{"compound": "tetragonal Sr2CaMgSi2", "space_group": "P4/nmm", "method": "LAK", "theoretical band gap [eV]": 0.17}
{"compound": "orthorhombic NaTlFe2O6", "space_group": "Pmn21", "method": "r²SCAN+U", "net magnetic moment [μB/atom]": 0.80}
{"compound": "orthorhombic CsNa5S3", "space_group": "Amm2", "method": "r²SCAN", "theoretical least direct gap [eV]": 2.67}
{"compound": "rhombohedral MnFe2TiO6", "space_group": "R3", "method": "r²SCAN+U", "lead of parallel spins over the best other order [meV per magnetic atom]": -165}
{"compound": "tetragonal Cs2Li4Te2Se", "space_group": "I4/mmm", "method": "r²SCAN", "net magnetic moment [μB/atom]": 0.00}
{"compound": "rhombohedral GdLuN2", "space_group": "R-3m", "method": "PBE", "net magnetic moment [μB/atom]": 1.75}
{"compound": "tetragonal NbW8Cr", "space_group": "P4/mmm", "method": "r²SCAN", "density [g/cm³]": 17.13, "energy above competing phases [meV/atom]": 61, "cohesive energy [eV/atom]": 7.33, "states at Fermi level [per eV per atom]": 0.45}
{"compound": "tetragonal Cs2AgAsCl6", "space_group": "P4mm", "method": "DD-r²SCANH with spin-orbit coupling", "theoretical band gap [eV]": 1.78}